Computed values

| crystal | symmetry | method | mean plasma frequency [eV] |
|---|---|---|---|
| Os2RuO6 | #136 | r2SCAN, from the Fermi surface | 2.95 |
| SnHg2Se2 | #166 | r2SCAN+rVV10, from the Fermi surface | 4.89 |